{"compound": "cubic Zr6Co16Ge7", "space_group": "Fm-3m", "method": "r²SCAN", "magnetic moment per atom [μB per atom]": 0.00}
{"compound": "sulvanite Cu3VS4", "method": "r²SCAN", "magnetic moment per atom [μB per atom]": 0.00}
{"compound": "monoclinic Nd2(CN2)3", "space_group": "C2/m", "method": "r²SCAN", "remark": "4f moments left out", "magnetic moment per atom [μB per atom]": 0.00}
{"compound": "rhombohedral Sb8Se3", "space_group": "R-3m", "method": "r²SCAN+D4", "magnetic moment per atom [μB per atom]": 0.00}
{"compound": "Li3Rh2Sn3", "space_group": "R3m", "method": "r²SCAN", "magnetic moment per atom [μB per atom]": 0.00}
{"compound": "orthorhombic Mn3Fe", "space_group": "Pmmm", "method": "r²SCAN", "magnetic moment per atom [μB per atom]": 1.39}
{"compound": "monoclinic Mn5O8", "space_group": "C2/m", "method": "HSE06", "magnetic moment per atom [μB per atom]": 0.00}
{"compound": "tetragonal K2NaOBr", "space_group": "P4/mmm", "method": "r²SCAN", "magnetic moment per atom [μB per atom]": 0.00}
{"compound": "La2Ir2Cd", "space_group": "C2/c", "method": "r²SCAN", "magnetic moment per atom [μB per atom]": 0.00}
{"compound": "hexagonal Tb2PtGe3", "space_group": "P6/mmm", "method": "r²SCAN", "remark": "4f moments left out", "magnetic moment per atom [μB per atom]": 0.00}
{"compound": "monoclinic BaRh2Si9", "space_group": "C2/c", "method": "r²SCAN", "magnetic moment per atom [μB per atom]": 0.00}
{"compound": "monoclinic SrCu2Cd2", "space_group": "C2/m", "method": "r²SCAN", "magnetic moment per atom [μB per atom]": 0.00}
{"compound": "body-centered cubic V", "method": "r²SCAN", "magnetic moment per atom [μB per atom]": 0.00}
{"compound": "monoclinic C4O2S4", "space_group": "P21/c", "method": "r²SCAN+rVV10", "magnetic moment per atom [μB per atom]": 0.00}
{"compound": "tetragonal BaCeAu4Ge4", "space_group": "P4/mmm", "method": "r²SCAN", "remark": "the magnetic order is undecided", "magnetic moment per atom [μB per atom]": 0.00}
{"compound": "rhombohedral CdAlAsS", "space_group": "R3m", "method": "r²SCAN+rVV10", "magnetic moment per atom [μB per atom]": 0.00}
{"compound": "HoCoAl2", "space_group": "Cmcm", "method": "r²SCAN", "remark": "4f moments left out", "magnetic moment per atom [μB per atom]": 0.00}
{"compound": "tetragonal YIn2Pb", "space_group": "P4/mmm", "method": "revTPSS", "magnetic moment per atom [μB per atom]": 0.00}
{"compound": "hexagonal HfMoN2", "space_group": "P63/mmc", "method": "HSE06", "magnetic moment per atom [μB per atom]": 0.33}
{"compound": "tetragonal Ba3Zr2O7", "space_group": "I4/mmm", "method": "r²SCAN", "magnetic moment per atom [μB per atom]": 0.00}
{"compound": "monoclinic MnFe3Ga", "space_group": "P21/m", "method": "r²SCAN", "magnetic moment per atom [μB per atom]": 2.22}
{"compound": "tetragonal Ir5Sn7", "space_group": "I4mm", "method": "r²SCAN", "magnetic moment per atom [μB per atom]": 0.00}
{"compound": "orthorhombic Ba2Sc2O5", "space_group": "Pbam", "method": "r²SCAN+rVV10", "magnetic moment per atom [μB per atom]": 0.00}
{"compound": "orthorhombic ScGeSe3", "space_group": "Cmc21", "method": "HSE06+D3", "magnetic moment per atom [μB per atom]": 0.00}
{"compound": "cubic TaO", "space_group": "Pm-3m", "method": "PBEsol", "magnetic moment per atom [μB per atom]": 0.00}
{"compound": "tetragonal Fe2BiO", "space_group": "I41/amd", "method": "r²SCAN", "magnetic moment per atom [μB per atom]": 0.00}
{"compound": "orthorhombic LaMg2Ni", "space_group": "Cmcm", "method": "r²SCAN+rVV10", "magnetic moment per atom [μB per atom]": 0.00}
{"compound": "rhombohedral Nd2Fe15Al2", "space_group": "R-3m", "method": "r²SCAN", "remark": "4f moments left out", "magnetic moment per atom [μB per atom]": 1.95}
{"compound": "monoclinic Y4MgS7", "space_group": "Cm", "method": "r²SCAN+rVV10", "magnetic moment per atom [μB per atom]": 0.00}
{"compound": "tetragonal ordered KCd0.5Zn0.5F3", "space_group": "P4/mmm", "method": "r²SCAN", "magnetic moment per atom [μB per atom]": 0.00}
{"compound": "orthorhombic Tb5GeSi2", "space_group": "Cmcm", "method": "r²SCAN", "remark": "4f moments left out", "magnetic moment per atom [μB per atom]": 0.00}
{"compound": "orthorhombic SrPbMnS4", "space_group": "Fdd2", "method": "r²SCAN+U", "magnetic moment per atom [μB per atom]": 0.00}